Simulation summary

Ba2TiNbS6 in P-3m1
functional: WC
remark: doubtful
DOS near EF (about ±0.2 eV): 0.110 states/eV per atom